crystal	space group	system	method	result
Rb3C6F2	R-3m	-	r2SCAN	least plasma energy over polarisations 1.07 eV; ratio of the second-greatest to the greatest of the three principal plasma energies 1; share of sunlight that a flat surface absorbs 53 %; transmittance of daylight through a film 10 nm thick 95 %; plasmonic quality −ε1/ε2 at 633 nm 1.22; reflectance at 633 nm 56 %
LaSr₂O₃	I4/mmm, tetragonal	wavelength: 633, thickness: 10	PBEsol	least plasma energy over polarisations 3.56 eV; ratio of the second-greatest to the greatest of the three principal plasma energies 1; width of the clear window above the lowest plasmon 0.37 eV; reflectance at 633 nm 15 %; plasmonic quality −ε1/ε2 at 633 nm 0.00; lightness L* 29
Ca4RuSi	P4/nmm	wavelength: 633, thickness: 10	PBEsol	least plasma energy over polarisations 2.11 eV; ratio of the second-greatest to the greatest of the three principal plasma energies 1; reflectance at 633 nm 51 %; plasmonic quality −ε1/ε2 at 633 nm 0.53; lightness L* 75; redness a* -1
Ga₄NiCu₉Li₂S₁₆	I4̄2m, tetragonal	wavelength: 555, thickness: 200	r2SCAN	least plasma energy over polarisations 1.99 eV; ratio of the second-greatest to the greatest of the three principal plasma energies 1; width of the clear window above the lowest plasmon 0.00 eV; reflectance at 555 nm 7 %; plasmonic quality −ε1/ε2 at 555 nm 0.00; lightness L* 36
PdCa₂Na₇	P4/mmm, tetragonal	-	r2SCAN	least plasma energy over polarisations 4.49 eV; ratio of the second-greatest to the greatest of the three principal plasma energies 0.95; share of sunlight that a flat surface absorbs 12 %; transmittance of daylight through a film 10 nm thick 75 %; plasmonic quality −ε1/ε2 at 633 nm 6.34; reflectance at 633 nm 91 %
Cu₈La₃Ca₅O₁₆	P4/mmm, tetragonal	-	r2SCAN	least plasma energy over polarisations 0.53 eV; ratio of the second-greatest to the greatest of the three principal plasma energies 1; share of sunlight that a flat surface absorbs 59 %; transmittance of daylight through a film 10 nm thick 85 %; plasmonic quality −ε1/ε2 at 633 nm 0.00; reflectance at 633 nm 13 %
MoTaBa₂O₆	P4/mmm, tetragonal	-	r2SCAN	least plasma energy over polarisations 0.02 eV; ratio of the second-greatest to the greatest of the three principal plasma energies 1; share of sunlight that a flat surface absorbs 65 %; transmittance of daylight through a film 10 nm thick 58 %; plasmonic quality −ε1/ε2 at 633 nm 0.44; reflectance at 633 nm 61 %
W₂Nb₃Ti₃O₁₆	C2, monoclinic	-	r2SCAN	least plasma energy over polarisations 0.52 eV; ratio of the second-greatest to the greatest of the three principal plasma energies 0.20; share of sunlight that a flat surface absorbs 70 %; transmittance of daylight through a film 10 nm thick 74 %; plasmonic quality −ε1/ε2 at 633 nm 0.00; reflectance at 633 nm 16 %